Computed values

With HSE06, we obtain for the (11-20) face of TiSiC₂ (P3m1, No. 156) (t_film = 6.5 Å) a theoretical min. direct gap of 1.656 eV.